r2SCAN+U gives LiPb2NiO6 [P1] a volume of 11.6 Å³ per atom.
DFT (r2SCAN) predicts that orthorhombic-I ZrO2 [No. 61] has a shear modulus of 112 GPa, a Young's modulus of 288 GPa, a Poisson ratio of 0.29, a density of 6.04 g/cm³, a hydrostatic bulk modulus of 224 GPa and a universal anisotropy index of 0.12. Experimentally, it has a bulk modulus of 290 GPa (OI). Experimentally, ZrO2 (monoclinic, P21/c) has a shear modulus of 96 GPa (polycrystal, 298 K). Experimentally, ZrO2 (phase not stated) has a Young's modulus of 210 GPa (ceramic), a Poisson's ratio of 0.3 (engineering ceramic) and a density of 6.1 g/cm³ (structural zirconia ceramic).
r2SCAN+U predicts that Ba3Bi2FeO9 (barium bismuth iron oxide) [No. 164] has a log moment slope with log volume of 0.07 and a hydrostatic bulk modulus of 133 GPa.
DFT (r2SCAN) predicts that intermetallic LaNi4Al [No. 65] has an interband ε2 (3 eV) of 11 and an interband ε2 (5 eV) of 7.1.